crystal	symmetry	case	theory	remark	result
SSe3TaW	Pm	-	HISS+SOC	-	calculated VBM–CBM gap 0.00 eV
AsCdPSi	I2_12_12_1	-	r2SCAN meta-GGA	-	softest optical mode frequency at q = 0 (negative if unstable) 58.65 1/cm; ⟨ε_∞⟩ 10.41; long-wavelength index of refraction (isotropic average) 3.227
PbZn3Se2Te2	Cm	on the lattice of CdZn3Se2Te2	HSE06 hybrid DFT	without LO-TO splitting	highest optical phonon frequency at Γ 226 1/cm
O6Sc2SnSr	R3	-	MGGAC	doubtful	harmonic mean of the directional hole effective masses 2.522 m₀
Ir7Zn	Fm-3m	-	PET-MAD-S 1.6 (machine-learned potential)	-	softest optical mode frequency at q = 0 (negative if unstable) 81.92 1/cm
C2NZr3	I4/mmm	-	HISS	without LO-TO splitting	highest optical phonon frequency at Γ 635 1/cm
Br3Cl2In4Tl	C2/m	-	r2SCAN meta-GGA	-	volume 34.9 Å³/atom
Ga5InSe3Te3	Cm	-2% uniaxial deformation along [010]	r2SCAN+D3(BJ)	-	ΔE vs. the undeformed cell 2.625 meV/atom; uniaxial normal stress (compression negative) -1.503 GPa
Cu4InMn	F-43m	+3% uniaxial deformation along [110]	HSE06 hybrid DFT	without LO-TO splitting	highest optical phonon frequency at Γ 296 1/cm
B2NP	I-42d	-2% uniaxial deformation along [100]	HSE06 hybrid DFT	-	calculated E_g (direct) 3.336 eV
GaSiTi4	I422	-	PBEsol+DMFT	-	largest persistent d-electron local moment in the paramagnet 0.144 Bohr magnetons; largest instantaneous d-shell moment m_inst 1.650 Bohr magnetons; m*/m_band 1.180
AlNbO4	P2/c	-	HSE06 hybrid DFT	doubtful: it includes the strain energy of another functional's geometry	formation energy from the elements -2.97 eV/atom
AlO3Si	P-31m	-	AFQMC	-	E_coh 6.151 eV/atom
MoNb2Pt	P4/mmm	keeping the Nb2MoCu lattice	M06-SX	-	near-Fermi-level density of states (DOS, window half-width ≈ 0.2 eV) 0.581 states/eV per atom; mean Fermi velocity ⟨v_F⟩ 5.975 10⁵ m/s
MoPd8	I4/mmm	-	r2SCAN meta-GGA	-	a-axis lattice constant 8.263 Å; c lattice constant 3.919 Å; crystal density 11.76 g/cm^3; mean NN distance 2.697 Å
AuCMo2	R3m	-	r2SCAN meta-GGA	-	resistivity ρ at 300 K 54.8 μΩ cm
Al8CdMgSr2	Immm	-	HSE06 hybrid DFT	-	formation energy from the elements -0.11 eV/atom
FeMn2Sn	F-43m	-	DFT (PBEsol)	doubtful	B_0 155 GPa
Ag3Zr2	P4/nmm	-	vdW-DF-cx	doubtful: it includes the strain energy of another functional's geometry	formation energy from the elements -0.11 eV/atom
Sn2TaSe4Te2	P3m1	-	rVV10	-	near-Fermi-level density of states (DOS, window half-width ≈ 0.2 eV) 0.481 states/eV per atom; Hill-averaged shear modulus G_H 14.71 GPa; Young's modulus (Voigt–Reuss–Hill average) 38.57 GPa; elastic tensor component C11 80.60 GPa; elastic tensor component C12 27.08 GPa; elastic tensor component C13 18.32 GPa
C49 HfSi2	Cmcm	+1.5% biaxial strain in the (010) plane	M06-SX	-	near-Fermi-level density of states (DOS, window half-width ≈ 0.2 eV) 0.203 states/eV per atom
AlCu2InS3Se	P1	-	vdW-DF-cx	-	calculated VBM–CBM gap 0.75 eV
Al3Co2Ni	C2/m	-	DFT (PBEsol)	-	a-axis lattice constant 8.348 Å; b-axis lattice constant 3.795 Å; c lattice constant 4.914 Å; crystal density 6.041 g/cm^3; mean NN distance 2.397 Å; angle between the a and c axes of the conventional cell 114.6 °
scheelite-type calcium molybdate	-	biaxial ε_∥ = +0.5%, (110) plane	MACE-MPA-0 (machine-learned potential)	-	softest optical mode frequency at q = 0 (negative if unstable) 104.6 1/cm